{"formula": "α-quartz silica", "case": "carbon-sodium pair (C_Si–Naᵢ), charge 0, spin 1/2, about C1 symmetry, nucleus: O with 1 C at 1.32 Å and 1 Si at 1.61 Å, 1.32 Å from the atom with the most spin", "xc": "r2SCAN on HSE06 geometries", "quadrupole coupling eQVzz/h of ¹⁷O [MHz]": -10.1, "net spin on the atom (in its Voronoi cell) [electrons]": 0.086}
{"formula": "monoclinic zirconia", "sg": "P2₁/c", "case": "fluorine-lanthanum pair (F_O–La_Zr), charge +1, spin 1/2, on the O site with 3 Zr at a mean 2.09 Å, about C1 symmetry, nucleus: O with 2 Zr at 2.06 to 2.12 Å, 1 O at 2.10 Å and 1 La at 2.36 Å, with the most spin", "xc": "r2SCAN on HSE06 geometries", "remark": "a lower, rearranged state exists", "quadrupole coupling eQVzz/h of ¹⁷O [MHz]": -7.34, "net spin on the atom (in its Voronoi cell) [electrons]": 0.459}
{"formula": "HfZrO4", "sg": "Pc", "case": "N on O's site next to Y on Hf's site, polar orthorhombic phase, Hf and Zr in alternate (001) planes, charge +3, spin 1/2, on the O site with 2 Hf and 1 Zr at a mean 2.11 Å, about C1 symmetry, nucleus: O with 2 Zr at 2.02 to 2.20 Å and 1 Hf at 2.13 Å, 3.25 Å from the atom with the most spin", "xc": "r2SCAN on HSE06 geometries", "quadrupole coupling eQVzz/h of ¹⁷O [MHz]": 1.42, "net spin on the atom (in its Voronoi cell) [electrons]": 0.010}
{"formula": "zircon (ZrSiO₄)", "case": "fluorine-hydrogen pair (F_O–Hᵢ), charge +1, spin 1/2, about C1 symmetry, nucleus: O with 1 Si at 1.61 Å and 2 Zr at 2.20 to 2.23 Å, 2.2 Å from the atom with the most spin", "xc": "DFT-HSE06", "remark": "this charge is never the stable one; the sign means little, as η is near 1", "quadrupole coupling eQVzz/h of ¹⁷O [MHz]": 2.83, "field-gradient asymmetry η": 0.91}
{"formula": "MgO (magnesium oxide)", "case": "rhenium incorporated on the magnesium sublattice, charge +1, spin 1, about D4h symmetry, nucleus: O with 5 Mg at 2.10 to 2.13 Å and 1 Re at 2.13 Å, 2.13 Å from the atom with the most spin, mean of 4 alike", "xc": "r2SCAN on HSE06 geometries", "quadrupole coupling eQVzz/h of ¹⁷O [MHz]": -3.20, "net spin on the atom (in its Voronoi cell) [electrons]": 0.047}
{"formula": "hafnon (hafnium silicate)", "case": "lanthanum-yttrium pair (La_Hf–Y_Hf), charge 0, spin 1, about C1 symmetry, nucleus: O with 1 Si at 1.65 Å and 1 Hf at 2.09 Å, with the most spin", "xc": "r2SCAN on HSE06 geometries", "remark": "the defect's images may have set the spin's place", "quadrupole coupling eQVzz/h of ¹⁷O [MHz]": -7.73, "net spin on the atom (in its Voronoi cell) [electrons]": 0.495}
{"formula": "rutile tin dioxide", "sg": "P4₂/mnm", "case": "gallium-niobium pair (Ga_Sn–Nb_Sn), charge +1, spin 1/2, about Cs symmetry, nucleus: O with 1 Ga at 1.96 Å and 2 Sn at 2.09 to 2.10 Å, 2.78 Å from the atom with the most spin, mean of 2 alike", "xc": "r2SCAN on HSE06 geometries", "quadrupole coupling eQVzz/h of ¹⁷O [MHz]": 6.06, "net spin on the atom (in its Voronoi cell) [electrons]": 0.047}
{"formula": "hexagonal lanthanum oxide", "case": "hafnium-vacancy pair (Hf_La–Vac_O), charge -3, spin 1, on the O site with 4 La at a mean 2.39 Å, about Cs symmetry, nucleus: O with 4 La at 2.35 to 2.48 Å, 5.91 Å from the atom with the most spin", "xc": "r2SCAN on HSE06 geometries", "remark": "the ground state is unsure", "quadrupole coupling eQVzz/h of ¹⁷O [MHz]": -0.64, "net spin on the atom (in its Voronoi cell) [electrons]": 0.005}
{"formula": "bixbyite indium oxide", "case": "magnesium-magnesium pair (Mg_In–Mg_In), charge -1, spin 1/2, on the In site with 6 O at a mean 2.18 Å and the In site with 6 O at a mean 2.19 Å, about C1 symmetry, nucleus: O with 1 Mg at 2.10 Å and 3 In at 2.17 to 2.24 Å, 2.62 Å from the atom with the most spin", "xc": "r2SCAN on HSE06 geometries", "remark": "this charge is never the stable one", "quadrupole coupling eQVzz/h of ¹⁷O [MHz]": 1.63, "net spin on the atom (in its Voronoi cell) [electrons]": 0.126}
{"formula": "HfO2", "sg": "Pca21", "case": "Ti on Hf's site next to a vacancy of O, charge -1, spin 1/2, on the O site with 4 Hf at a mean 2.18 Å, about C1 symmetry, nucleus: O with 1 Ti at 2.09 Å and 3 Hf at 2.15 to 2.27 Å, 2.09 Å from the atom with the most spin", "xc": "DD-PBE0 on HSE06 geometries", "remark": "the electron may be partly the host's own; the sign means little, as η is near 1", "quadrupole coupling eQVzz/h of ¹⁷O [MHz]": 0.93}
{"formula": "beta-Ga2O3", "sg": "C2/m", "case": "Al on Ga's site next to Be on Ga's site, charge +1, spin 1, on the Ga site with 4 O at a mean 1.84 Å and the Ga site with 6 O at a mean 2.00 Å, about C1 symmetry, nucleus: O with 3 Ga at 1.87 to 1.98 Å, 4.65 Å from the atom with the most spin", "xc": "r2SCAN on HSE06 geometries", "quadrupole coupling eQVzz/h of ¹⁷O [MHz]": 1.13, "net spin on the atom (in its Voronoi cell) [electrons]": 0.236}
{"formula": "rutile TiO2", "sg": "P42/mnm", "case": "W on Ti's site, charge 0, spin 1, about Cs symmetry, nucleus: O with 2 Ti at 1.95 to 2.00 Å and 1 W at 1.99 Å, 4.6 Å from the atom with the most spin, mean of 2 alike", "xc": "DFT-HSE06", "remark": "the sign means little, as η is near 1", "quadrupole coupling eQVzz/h of ¹⁷O [MHz]": 1.89, "field-gradient asymmetry η": 0.96}
{"formula": "ZnO (zinc oxide)", "case": "rhodium incorporated on the zinc sublattice, charge 0, spin 3/2, about C3v symmetry, nucleus: O with 3 Zn at 1.96 Å and 1 Rh at 2.14 Å, 2.14 Å from the atom with the most spin", "xc": "r2SCAN on HSE06 geometries", "quadrupole coupling eQVzz/h of ¹⁷O [MHz]": -0.29, "net spin on the atom (in its Voronoi cell) [electrons]": 0.144}
{"formula": "α-alumina", "case": "carbon-zinc pair (C_Al–Zn_Al), charge +2, spin 1, about C1 symmetry, nucleus: O with 4 Al at 1.88 to 2.05 Å, 4.48 Å from the atom with the most spin", "xc": "PBEsol on HSE06 geometries", "remark": "the sign means little, as η is near 1", "quadrupole coupling eQVzz/h of ¹⁷O [MHz]": -1.46}
{"formula": "cubic Y2O3", "sg": "Ia-3", "case": "Si on Y's site next to a vacancy of O, charge 0, spin 1/2, on the Y site with 6 O at a mean 2.28 Å, about C1 symmetry, nucleus: O with 1 Si at 1.68 Å and 3 Y at 2.41 to 2.48 Å, 1.68 Å from the atom with the most spin", "xc": "r2SCAN on HSE06 geometries", "remark": "this charge is never the stable one", "quadrupole coupling eQVzz/h of ¹⁷O [MHz]": -2.36, "net spin on the atom (in its Voronoi cell) [electrons]": 0.046}
{"formula": "rutile germanium dioxide", "case": "chromium incorporated on the germanium sublattice, charge -1, spin 3/2, about D2h symmetry, nucleus: O with 2 Ge at 1.84 to 1.86 Å and 1 Cr at 1.94 Å, 1.94 Å from the atom with the most spin, mean of 4 alike", "xc": "r2SCAN on HSE06 geometries", "quadrupole coupling eQVzz/h of ¹⁷O [MHz]": 6.80, "net spin on the atom (in its Voronoi cell) [electrons]": 0.031}
{"formula": "InGaZnO₄ (IGZO)", "sg": "P2/m", "case": "tungsten-zinc pair (W_In–Zn_Ga), Ga and Zn ordered in rows, charge +1, spin 1/2, on the In site with 6 O at a mean 2.19 Å, about C1 symmetry, nucleus: O with 1 W at 2.03 Å, 1 Zn at 2.04 Å and 2 In at 2.21 to 2.24 Å, 2.03 Å from the atom with the most spin", "xc": "r2SCAN on HSE06 geometries", "quadrupole coupling eQVzz/h of ¹⁷O [MHz]": -0.95, "net spin on the atom (in its Voronoi cell) [electrons]": 0.042}